First-principles data

AgS [Cmcm] was studied in DFT (PBE), where its magnetic moment per atom equals 0.00 μ_B/atom.
Ba₂SrWO₆ [Fm3̄m] was studied in r2SCAN meta-GGA, where its magnetic moment per atom equals 0.00 μ_B/atom.